Computed values

Calculations on a phosphorus-for-silicon substitution next to a vanadium-for-silicon substitution in 4H-silicon carbide [P6₃mc, #186] (4H polytype, charge +1, C1 symmetry, atom: the defect's P, with 4 C as neighbours) with r²SCAN yield an on-site force constant along the stiffest axis (all other atoms fixed) of 31.6 eV/Å², an intermediate principal value of the onsite force-constant tensor Φ_ii (all other atoms clamped) of 29.9 eV/Å² and a self-force constant along the softest principal axis with the rest of the lattice frozen of 29.3 eV/Å².